Compound  Symmetry  Functional  Result
Co2RuW2Si4  P3m1  PBEsol  compression modulus 216 GPa
SrMg2Au2Si2  R-3m  PET-MAD-S 1.6 (machine-learned potential)  ΔE_f -0.53 eV/atom
VHf2Pt2S10  P-3m1  rev-vdW-DF2  atomic volume 19.7 Å^3/atom
In2Sr2S5  Ima2  PBEsol  harmonic mean of the directional hole effective masses 0.471 m₀